Calculated properties

| Formula | Symmetry | Case | Method | Remark | Result |
|---|---|---|---|---|---|
| non-crystalline In-Ga oxide of metal composition In:Ga = 2:1 | - | O atom (bonded to 4 In; 2.90 Å from the defect) at interstitial H (charge +1; as a hydroxyl; nearest metals In at 2.5 Å, In at 2.7 Å, In at 2.7 Å, In at 2.8 Å and In at 2.9 Å) | DFT (r2SCAN) | not checked against measurements; a learned potential made the glass; without the cell's charged background, about 0.2 eV higher per unit of positive charge; with the core hole its sign may differ | initial-state O 1s binding-energy shift (relative to its element's mean in the defect-free film) -0.01 eV; initial-state O 1s binding-energy shift (relative to the same atom without the defect) 0.13 eV |
| single Br atom on suspended graphene containing a double vacancy | - | - | RPBE-D3(0) on r2SCAN+rVV10 geometries | barely checked against measurements | binding energy (at its deepest site, against the free atom, positive if bound) 0.96 eV; energy relative to ½ Br2 (at its deepest site) 0.16 eV; energy relative to an adatom on the pristine sheet (at its deepest site) -0.16 eV |
| rutile tin dioxide | - | antimony incorporated on the tin sublattice complexed with nitrogen incorporated on the oxygen sublattice, net charge +1, electron spin 1/2, roughly Cs local symmetry | hybrid DFT (HSE06) | - | net spin on all the N atoms 0.93 electrons; net spin on all the O atoms 0.09 electrons; net spin on all the Sb atoms -0.01 electrons; net spin on all the Sn atoms -0.01 electrons |
| aqueous acid attack by H3O⁺ on cluster-modeled Y2O3 (Y(OH)2(H2O)-OY(OH)2(H2O)) with hydrolytic Y-O bond rupture | - | microsolvated by 3 additional H2O, c(etchant) = 1 mol/L, bond hydrolysis | LC-ωPBE-D3(BJ)/SMD//B3LYP-D4 | this method missed its lab check; the change with temperature is unreliable; the metal has fewer neighbors than in many solids, so may react far more easily than its film; the metal may hold too few waters; ωB97M-V's barriers on metals are below measured ones; forms with a further bridge, which can be much lower, were left out | log10 of the Eyring rate per bond in s⁻¹ (80 °C, 1 mol/L of etchant) 6.9; log10 of the Eyring rate per bond in s⁻¹ (160 °C, 1 mol/L of etchant) 7.7 |
| 2H-MoSe2 (P63/mmc) substitutionally doped with ruthenium to 6.7×10²⁰ cm⁻³ (4.17% of the molybdenum sites) | - | bulk van der Waals crystal, ordered neutral dopants, lattice fixed at undoped-host r2SCAN+rVV10 values, mm2 (C2v) site, without spin-orbit coupling | HSE06 on r2SCAN+rVV10 geometries | not checked against measurements; another form is close in energy, and other methods may prefer it; one dopant per cell can't show mixed charge states | number of free carriers per dopant in the host's bands 0.00 |
| tetragonal (P42/nmc) Hf0.5Zr0.5O2 with Pr on 6.25% of the cation sites and compensating vacancies on 1.56% of the O sites | - | stress-free, one quasi-random Hf15Zr15Pr2O63 cell | HSE06 on r2SCAN+rVV10 geometries | the same calculation in r2SCAN+rVV10 missed its lab check; the tetragonal cell is distorted, and is tetragonal only on average | energy relative to the polar Pca21 phase 18.1 meV per formula unit |
| [Ru(C2H4NO2)2(H2O)2] (solvent: water) | - | octahedral, singlet, ligand bound by 2 amine N and 2 carboxyl O; ligand, in any protonation state: glycinate | B3LYP-D4/C-PCM with no outer waters | - | shortest bond length from Ru to the ligand's amine N 2.085 Å; longest bond length from Ru to the ligand's amine N 2.118 Å; shortest bond length from Ru to the ligand's carboxyl O 2.086 Å; longest bond length from Ru to the ligand's carboxyl O 2.128 Å; shortest bond length from Ru to water 2.180 Å; longest bond length from Ru to water 2.209 Å |
| extra Rh atom in ordinary-density amorphous SiO2 built by bond switching | - | total charge +1, E_F halfway between the band edges, sample mean over cells with the metal at each cell's lowest-energy site | DD-PBE0 on r2SCAN geometries | not checked against measurements; the glass is a bond-switching model | solution energy (against a free Rh atom) -2.11 eV |
| initially unpassivated rhodium (100) surface with nitrogen adsorbed to an areal density of 13.9 atoms/nm² | - | reaction N(g) → N(surface), in-plane supercell area: 1.15 nm2 | rev-vdW-DF2//r2SCAN+rVV10 | r2SCAN+rVV10 missed its lab check; a rebuilt layer, which a real surface needn't reach; r2SCAN+rVV10's magnetism here may be an artefact | mean reaction energy (from zero up to this coverage) -5.01 eV |
| free-standing (101) slab of tetragonal (P42/nmc) Hf0.5Zr0.5O2 with 6 cation layers | - | indexed on a 3.6 × 3.6 × 5.2 Å cell, Hf and Zr in alternate planes, bare, doped with 1 Ce for Hf per 45 Å² cell, dopants in the outermost cation layer | one-shot HSE06 on r2SCAN+rVV10 orbitals and geometries | not checked against measurements; the k-mesh can miss a band edge | ionisation energy (face near the dopants) 7.50 eV; ionisation energy (far face) 7.89 eV; electron affinity (face near the dopants) 2.93 eV; electron affinity (far face) 3.32 eV; calculated band gap (counting any surface states) 4.6 eV |
| corundum (aluminum oxide) | - | cobalt incorporated on the aluminum sublattice, charge -2, spin 1, about C3 symmetry, nucleus: Co with 6 O at 2.04 to 2.18 Å, part of the defect and with the most spin | DD-PBE0 on HSE06 geometries | transition-metal guests' couplings missed their lab check; the orbital term is left out, and may be large | isotropic ⁵⁹Co hyperfine coupling a -189 MHz; axial ⁵⁹Co hyperfine coupling b (A∥ = a + 2b) -4.33 MHz |
| monoclinic HfO2 | P21/c | Ti on Hf's site next to interstitial N, net spin 1 μB at charge -2 and 0 μB at charge -3, in a metastable form at charge -2 | HISS | one charge is never the lowest (negative U); the same atoms are lower as another defect; the host also self-traps holes; from an extrapolated curve; such barriers missed their lab check, and real ones can be far lower | classical capture barrier from the configuration-coordinate curves (hole capture at charge -3) 0.46 eV |